KSH [P21/m] by DFT-r2SCAN -> total magnetic moment per atom 0.00 Bohr magnetons per atom
Ga2Ta [#62] by DFT-r2SCAN -> total magnetic moment per atom 0.00 Bohr magnetons per atom
La2CuGa [Pmmn] by DFT-r2SCAN -> total magnetic moment per atom 0.00 Bohr magnetons per atom
HoNiC2 [Amm2] by DFT-r2SCAN (remark: 4f moments left out) -> total magnetic moment per atom 0.00 Bohr magnetons per atom
La5Si3O13 [#176] by r2SCAN0 -> total magnetic moment per atom 0.00 Bohr magnetons per atom
MoCdN2 [#194] by DFT-r2SCAN -> total magnetic moment per atom 0.00 Bohr magnetons per atom
Cd4TeS3 [#31] by r2SCAN+rVV10 -> total magnetic moment per atom 0.00 Bohr magnetons per atom
NaCd2InS4 [Pmn21] by DFT-HSE06 -> total magnetic moment per atom 0.00 Bohr magnetons per atom